Computed values

ScAgS2 (space group P3m1) by SevenNet-0 (machine-learned potential) (remark: without LO-TO splitting) -> ω_max(Γ) 315 cm^-1
monoclinic Li1 Na1 Se4 Sn1 Zn1 (space group Pc) by PET-OMat-S (machine-learned potential) (remark: without LO-TO splitting) -> ω_max(Γ) 316 cm^-1
monoclinic Cd1 Pb1 Se4 Sn2 (space group P2/m), under biaxial strain of -0.8% in the (001) plane by PBEsol (remark: without LO-TO splitting) -> ω_max(Γ) 153 cm^-1
rhombohedral N2 Zr3 (space group R-3m) by HSE06 (remark: without LO-TO splitting) -> ω_max(Γ) 500 cm^-1
IrSnSe4 (space group C2/m), -1.6% biaxial strain in the (100) plane by rVV10 (remark: without LO-TO splitting) -> ω_max(Γ) 204 cm^-1
rhombohedral Mo1 O6 Ti1 V2 (space group R3), under biaxial strain of +1.2% in the (11-20) plane by PET-OMat-S (machine-learned potential) (remark: without LO-TO splitting) -> ω_max(Γ) 622 cm^-1
WV3N4 (space group Cmm2) by PBEsol (remark: without LO-TO splitting) -> ω_max(Γ) 685 cm^-1
In5NP4 (space group R3m), +3% uniaxial strain along [0001] by PBEsol (remark: without LO-TO splitting) -> ω_max(Γ) 475 cm^-1
tetragonal Al1 Ga2 In1 P4 (space group P-42m) by PBEsol (remark: without LO-TO splitting) -> ω_max(Γ) 421 cm^-1
Al2PAs (space group R-3m), +2.4% biaxial strain in the (0001) plane, other dimensions held by r2SCAN (remark: without LO-TO splitting) -> ω_max(Γ) 339 cm^-1
1T-hafnium diselenide, pressure: 2 GPa by r²SCAN+D3(BJ) (remark: without LO-TO splitting) -> ω_max(Γ) 228 cm^-1
triclinic N1 O1 S2 (space group P-1) by PET-OMAD-S+D3(BJ) (machine-learned potential) (remark: without LO-TO splitting) -> ω_max(Γ) 1150 cm^-1